formula	space group	theory	remark	energy of mixing from Hf3ZrO8 and Ti3ZrO8 in the I-42m structure [meV/atom]
HfTi2ZrO8	I-4, No. 82	PBEsol+U	doubtful: the cell and its end members may not have kept one structure	-48.45